Calculated properties

AgLi48O22N (No. 6), non-spin-polarized / DFT (r2SCAN) / mass per unit volume: 2.31 g cm⁻³ / atomization energy per atom: 3.74 eV/atom